Simulation summary

r²SCAN, from the optical spectrum gives Mg15Ti2O14NF4 (P-3m1) a ħω_p (Drude) of 2.02 eV.
r²SCAN, from the optical spectrum gives Cu₅Al₉TiS₂₀ (R3̄m) (wavelength: 555, thickness: 200) a ħω_p (Drude) of 2.23 eV.
r²SCAN, from the optical spectrum predicts that VNiAs (Pnma) has a ħω_p (Drude) of 1.02 eV.
r²SCAN, from the optical spectrum gives Sc₂NbRu₃ (Cmmm) a ħω_p (Drude) of 5.25 eV.
r²SCAN+rVV10, from the optical spectrum gives PrNdTe₂ (R3̄m) a ħω_p (Drude) of 5.70 eV.
r²SCAN+rVV10, from the optical spectrum predicts that ZnB4N4 (P-3m1) has a ħω_p (Drude) of 3.05 eV.
r²SCAN, from the optical spectrum gives Mg₁₄Ti₇O₁₂N₉ (P3̄m1) a ħω_p (Drude) of 2.53 eV.
r²SCAN, from the optical spectrum predicts that Mg3VO2N2 (R-3m) has a ħω_p (Drude) of 0.93 eV.
PBEsol, from the optical spectrum gives YSc6Se8 (Fm-3m) (wavelength: 633, thickness: 10) a ħω_p (Drude) of 4.22 eV.
r²SCAN, from the optical spectrum gives Na5Li2Te2 (P4/nmm) a ħω_p (Drude) of 2.70 eV.
r²SCAN, from the optical spectrum predicts that Ti₃O₅ (Cmcm) has a ħω_p (Drude) of 1.17 eV.
r²SCAN+rVV10, from the optical spectrum predicts that Y4BiPdSe3 (R3m) has a ħω_p (Drude) of 3.40 eV.